First-principles data

Formula	Case	Method	Remark	Result
α-cristobalite SiO2(101) with 4.9 single silanols per nm²	band of the antisymmetric Si-O stretch of O bonded to two Si (one mode per cell) at the reacting site after the step O-H* + Si(nPr)Cl3 → O-SiCl3* + C3H8, 1.6 nm² cell	rev-vdW-DF2	not checked against measurements; the product may have lower forms	integrated IR absorption intensity per cell, polarised along the surface normal 320 km/mol
Cl-covered Si(001)-2×1	band of the Si-Cl stretch of Cl bonded to Si (one mode per cell) at the reacting site before the step H(g) + Cl* → HCl(g) (at a surface Si atom), 2.4 nm² cell	PBEsol	not checked against measurements; rough, from few k-points	total in-plane IR intensity per cell (both components added) 16 km/mol
NH2/NH-terminated β-Si3N4(0001) (6.0 NH2 nm⁻², 6.0 NH nm⁻²)	band of the bend of NH bonded to two Si (2 modes per cell) at the reacting site after the step N-H* + SiH3(NiPr2) → N-SiH3* + HNiPr2, supercell cross-section 1.5 nm²	r2SCAN+rVV10	not checked against measurements; the product may have lower forms	integrated IR absorption intensity per cell, polarised along the surface normal 92 km/mol